Computed values

Within LDA, a HfSSe/SnS$_{2}$ van der Waals bilayer midway between AbC AbC and AbC BcA stacking, upper HfSSe layer with Se facing SnS$_{2}$, S facing vacuum and Hf in between (stacking written from the bottom layer up, anion sites capitalized, lattice mismatch fully accommodated by strain) (remark: not checked against measurements) is found to have a total energy relative to the AbC AbC-stacked bilayer of 29.87 meV per unit cell, a perpendicular distance between facing atomic planes of neighbouring layers of 2.986 Å and a potential step ΔV (upper minus lower vacuum) of 87.3 mV. Within r2SCAN+rVV10, AbC/BcA-stacked SnSSe over SnS$_{2}$ (S, Sn and Se planes from the bottom up) (stacking written from the bottom layer up, anion sites capitalized, lattice mismatch fully accommodated by strain) (remark: not checked against measurements) is found to have a total energy relative to the AbC AbC-stacked bilayer of 9.90 meV per unit cell, a perpendicular distance between facing atomic planes of neighbouring layers of 3.109 Å, a potential step ΔV (upper minus lower vacuum) of 303.0 mV, a frequency of the shearing vibration between rigid layers of 15.9 1/cm, a layer-breathing phonon frequency with the layers treated as rigid of 30.0 1/cm and a net electron gain of the top layer from the bottom layer of 0.02 ×10¹² cm⁻². Within r2SCAN+rVV10, a parallel bilayer of CdI2-type ZnBr2 on ZrS2 with its upper layer shifted 1/6 of the cell's long diagonal from AbC CaB stacking (sites lettered from the bottom, anions upper-case, strained to a shared lattice, AbC AbC at 1/3) (remark: not checked against measurements) is found to have a total energy relative to the AbC AbC-stacked bilayer of 38.70 meV per unit cell, a perpendicular distance between facing atomic planes of neighbouring layers of 3.470 Å and a potential step ΔV (upper minus lower vacuum) of 100.7 mV. Within rev-vdW-DF2, a bilayer of SnSSe (Se-Sn-S from the bottom) on SnSSe (S-Sn-Se from the bottom) in AbC BcA stacking (sites labeled bottom to top, uppercase for anions and lowercase for cations) (remark: not checked against measurements; sensitive to the choice of valence shells) is found to have a total energy relative to the AbC AbC-stacked bilayer of 22.46 meV per unit cell and a perpendicular distance between facing atomic planes of neighbouring layers of 3.147 Å. Within optB86b-vdW, ZrSSe/HfSe$_{2}$ heterobilayer (top/bottom) in AbC/CaB stacking, upper layer Se-Zr-S bottom to top (stacking written from the bottom layer up, anion sites capitalized, lattice mismatch fully accommodated by strain) (remark: not checked against measurements; sensitive to the choice of valence shells) is found to have a total energy relative to the AbC AbC-stacked bilayer of 88.92 meV per unit cell and a perpendicular distance between facing atomic planes of neighbouring layers of 3.615 Å. Within r2SCAN+rVV10, a parallel bilayer of CdCl2 midway between AbC AbC and AbC BcA stacking (sites labeled bottom to top, uppercase for anions and lowercase for cations) (remark: not checked against measurements) is found to have a total energy relative to the AbC AbC-stacked bilayer of 12.12 meV per unit cell and a perpendicular distance between facing atomic planes of neighbouring layers of 3.104 Å. Within rev-vdW-DF2, ZrSSe/SnS$_{2}$ heterobilayer (top/bottom) in AbC/CaB stacking, upper layer Se-Zr-S bottom to top (stacking written from the bottom layer up, anion sites capitalized, lattice mismatch fully accommodated by strain) (remark: not checked against measurements; sensitive to the choice of valence shells) is found to have a total energy relative to the AbC AbC-stacked bilayer of 90.39 meV per unit cell and a perpendicular distance between facing atomic planes of neighbouring layers of 3.632 Å. AbC/BcA-stacked PtSSe over PtS$_{2}$ (Se, Pt and S planes from the bottom up) (stacking written from the bottom layer up, anion sites capitalized, lattice mismatch fully accommodated by strain) was studied in rev-vdW-DF2 (remark: not checked against measurements; sensitive to the choice of valence shells), where its total energy relative to the AbC AbC-stacked bilayer equals 31.05 meV per unit cell and its perpendicular distance between facing atomic planes of neighbouring layers equals 3.047 Å. Within r2SCAN+rVV10, a SnSSe/PtSe$_{2}$ van der Waals bilayer midway between AbC AbC and AbC BcA stacking, upper SnSSe layer with Se facing PtSe$_{2}$, S facing vacuum and Sn in between (stacking written from the bottom layer up, anion sites capitalized, lattice mismatch fully accommodated by strain) (remark: not checked against measurements) is found to have a total energy relative to the AbC AbC-stacked bilayer of 14.75 meV per unit cell, a perpendicular distance between facing atomic planes of neighbouring layers of 3.210 Å and a potential step ΔV (upper minus lower vacuum) of -211.8 mV. a bilayer of ZrSSe (Se-Zr-S from the bottom) on ZrSSe (S-Zr-Se from the bottom) in AbC BcA stacking (sites labeled bottom to top, uppercase for anions and lowercase for cations) was studied in r2SCAN+rVV10 (remark: not checked against measurements), where its total energy relative to the AbC AbC-stacked bilayer equals 25.43 meV per unit cell, its perpendicular distance between facing atomic planes of neighbouring layers equals 3.249 Å, its frequency of the shearing vibration between rigid layers equals 11.7 1/cm and its layer-breathing phonon frequency with the layers treated as rigid equals 33.1 1/cm. a bilayer of HfSSe (Se-Hf-S from the bottom) on HfSe2 with its upper layer shifted 5/12 of the cell's long diagonal from AbC CaB stacking (sites lettered from the bottom, anions in capitals, strained to a common lattice, AbC AbC is at 1/3) was studied in r2SCAN+rVV10 (remark: not checked against measurements), where its total energy relative to the AbC AbC-stacked bilayer equals 12.14 meV per unit cell, its perpendicular distance between facing atomic planes of neighbouring layers equals 3.195 Å and its potential step ΔV (upper minus lower vacuum) equals 67.7 mV. Within LDA, parallel bilayer of ZnBr$_{2}$ in the CdI$_{2}$ structure on HfSe$_{2}$, stacking AbC–BcA (stacking written from the bottom layer up, anion sites capitalized, lattice mismatch fully accommodated by strain) (remark: not checked against measurements) is found to have a total energy relative to the AbC AbC-stacked bilayer of 14.95 meV per unit cell, a perpendicular distance between facing atomic planes of neighbouring layers of 3.118 Å, a potential step ΔV (upper minus lower vacuum) of 61.4 mV, a frequency of the shearing vibration between rigid layers of 11.0 1/cm and a layer-breathing phonon frequency with the layers treated as rigid of 28.1 1/cm. a parallel bilayer of CdBr2 midway between AbC AbC and AbC BcA stacking (sites labeled bottom to top, uppercase for anions and lowercase for cations) was studied in r2SCAN+rVV10 (remark: not checked against measurements), where its total energy relative to the AbC AbC-stacked bilayer equals 13.37 meV per unit cell and its perpendicular distance between facing atomic planes of neighbouring layers equals 3.314 Å. Within HSE06-D3(BJ) on r2SCAN+rVV10 geometries, a parallel bilayer of MgCl2 midway between AbC AbC and AbC BcA stacking (sites labeled bottom to top, uppercase for anions and lowercase for cations) (remark: not checked against measurements; sensitive to the layer spacing, which this method didn't relax) is found to have a total energy relative to the AbC AbC-stacked bilayer of 10.80 meV per unit cell. a ZrSSe/PtSe$_{2}$ van der Waals bilayer midway between AbC AbC and AbC BcA stacking, upper ZrSSe layer with Se facing PtSe$_{2}$, S facing vacuum and Zr in between (stacking written from the bottom layer up, anion sites capitalized, lattice mismatch fully accommodated by strain) was studied in LDA (remark: not checked against measurements; rough, as the gap is nearly or fully closed), where its total energy relative to the AbC AbC-stacked bilayer equals 53.65 meV per unit cell, its perpendicular distance between facing atomic planes of neighbouring layers equals 2.955 Å and its potential step ΔV (upper minus lower vacuum) equals -28.9 mV. bilayer CaCl$_{2}$ with CdI$_{2}$-type layers in parallel AbC BcA registry (sites labeled bottom to top, uppercase for anions and lowercase for cations) was studied in rev-vdW-DF2 (remark: not checked against measurements), where its total energy relative to the AbC AbC-stacked bilayer equals -11.26 meV per unit cell, its perpendicular distance between facing atomic planes of neighbouring layers equals 2.908 Å, its frequency of the shearing vibration between rigid layers equals 23.6 1/cm and its layer-breathing phonon frequency with the layers treated as rigid equals 38.6 1/cm. Within optB86b-vdW, a bilayer of HfSSe (S-Hf-Se from the bottom) on ZrS2 in AbC CaB stacking (sites lettered from the bottom, anions in capitals, strained to a common lattice) (remark: not checked against measurements; sensitive to the choice of valence shells) is found to have a total energy relative to the AbC AbC-stacked bilayer of 75.46 meV per unit cell and a perpendicular distance between facing atomic planes of neighbouring layers of 3.470 Å.